Calculated properties

When Rb2ZrBr6 in Fm-3m is calculated with HSE06, the calculated least direct gap is 3.77 eV. When chalcopyrite CuGaSe2 is calculated with HSE06, the calculated least direct gap is 1.35 eV. Experimentally, it has a band gap of 1.63 eV (chalcopyrite, 298 K).